- La3Ge2 (space group I4/mmm): the learned potential PET-MAD, at its own relaxed structure and not DFT's MLIP-relaxed volume 35.15 Å3/atom, MLIP formation energy (MLIP-relaxed structures) -0.666 eV/atom, MLIP energy above competing phases (MLIP-relaxed structures) 237 meV per atom
- Ni3VHf2 (space group Immm): the learned potential PET-OMATPES, at its own relaxed structure and not DFT's MLIP-relaxed volume 14.69 Å3/atom, MLIP formation energy (MLIP-relaxed structures) -0.330 eV/atom, MLIP energy above competing phases (MLIP-relaxed structures) 105 meV per atom
- AlZnNaN2 (space group C2/m): the learned potential PET-MAD, at its own relaxed structure and not DFT's MLIP-relaxed volume 12.94 Å3/atom, MLIP formation energy (MLIP-relaxed structures) -0.605 eV/atom, MLIP energy above competing phases (MLIP-relaxed structures) 137 meV per atom
- NbGe2 (space group Fddd): the learned potential PET-MAD, at its own relaxed structure and not DFT's MLIP-relaxed volume 16.17 Å3/atom, MLIP formation energy (MLIP-relaxed structures) -0.333 eV/atom, MLIP energy above competing phases (MLIP-relaxed structures) -38 meV per atom; vs experiment: NbGe2 (hexagonal, P6222): formation enthalpy -87.1 kJ/mol, or -0.301 eV/atom (298 K, derived from disproportionation temperature and thermodynamic data)
- Cr2SiBi (space group C2/m): the learned potential PET-OMATPES, at its own relaxed structure and not DFT's MLIP-relaxed volume 18.17 Å3/atom, MLIP formation energy (MLIP-relaxed structures) -0.140 eV/atom, MLIP energy above competing phases (MLIP-relaxed structures) 110 meV per atom
- Ni5Hf2N (space group C2): the learned potential PET-OMATPES, at its own relaxed structure and not DFT's MLIP-relaxed volume 12.17 Å3/atom, MLIP formation energy (MLIP-relaxed structures) -0.655 eV/atom, MLIP energy above competing phases (MLIP-relaxed structures) 98 meV per atom
- SrAl2 (space group I41/amd): the learned potential PET-MAD, at its own relaxed structure and not DFT's MLIP-relaxed volume 27.37 Å3/atom, MLIP formation energy (MLIP-relaxed structures) -0.263 eV/atom, MLIP energy above competing phases (MLIP-relaxed structures) 38 meV per atom
- hexagonal W2N3: the learned potential PET-MAD, at its own relaxed structure and not DFT's MLIP-relaxed volume 11.86 Å3/atom, MLIP formation energy (MLIP-relaxed structures) -0.186 eV/atom, MLIP energy above competing phases (MLIP-relaxed structures) 303 meV per atom